MS2 predicts that SrGa2B2N [I4/mmm, tetragonal] has a ΔEf of -0.34 eV per atom. MACE-MPA-0 (machine-learned potential) gives PtAu [P4/nmm, tetragonal] a ΔEf of 0.03 eV per atom. r²SCAN+D3(BJ) gives HgSb2S4 [C2/m, monoclinic] a ΔEf of -0.36 eV per atom. GAM gives Sr4MnPdO6 [C2/m, monoclinic] (remark: doubtful) a ΔEf of -1.91 eV per atom.